Computed values

When KRb2OBr (space group P4/mmm, no. 123) is calculated with r²SCAN+rVV10 shifted to the HSE06 gap, the calculated onset above band gap is 0.06 eV, the onset of direct absorption at 10 per μm is 5.28 eV, the direct absorption at 589 nm is 2.3 per μm and the efficiency of an ideal solar cell 0.5 μm thick by direct absorption is 23.5 %.

We ran r²SCAN on WMgYNaO6 (space group P2_1, no. 4) and found that its energy of formation is -2.92 eV/atom.

We ran r²SCAN+rVV10 on the sodium gold iodide NaAuI6 (space group P-1, no. 2) and found that its hole density of states mass is 3.3 m_e, its effective density of valence states at 300 K is 1.5e+20 per cm³ and its distance to the next valence band is 0.08 eV.

When Ta2NbTe6 (space group C2/m) is calculated with r²SCAN+rVV10, the states at the Fermi level per eV per atom of its element (Ta 5d) is 0.59, the states at the Fermi level per eV per atom of its element (Nb 4d) is 0.94, the states at the Fermi level per eV per atom of its element (Te 5s) is 0.007 and the states at the Fermi level per eV per atom of its element (Te 5p) is 0.22.

We ran r²SCAN on Ca4AgGa (space group P4/mmm) (remark: metallic, and in good metals electrons carry most of the heat) and found that its bulk over shear modulus is 1.61, its longitudinal sound speed is 4.08 km/s, its transverse sound speed is 2.38 km/s, its mean sound speed is 2.64 km/s, its Debye temperature is 251 K and its minimum lattice thermal conductivity is 0.50 W/(m K).

When intermetallic YMoFe (space group R-3m, no. 166) is calculated with r²SCAN, the electrons per atom (filled shells, Y 4d) is 2.2, the band centre from the Fermi level (filled shells, Y 4d) is -1.70 eV, the electrons per atom (filled shells, Mo 4d) is 5.4, the band centre from the Fermi level (filled shells, Mo 4d) is -1.89 eV, the electrons per atom (filled shells, Fe 3d) is 6.7 and the band centre from the Fermi level (filled shells, Fe 3d) is -2.38 eV.

When the cesium rubidium lead chloride CsRbPbCl4 (space group I4mm, no. 107) is calculated with r²SCAN+rVV10, the mean electron mass is 0.43 m_e.

We ran r²SCAN on intermetallic Y2Pt3CuSn4 (space group P-4m2, no. 115) and found that its states at Fermi level with spin-orbit coupling is 0.38 per eV per atom.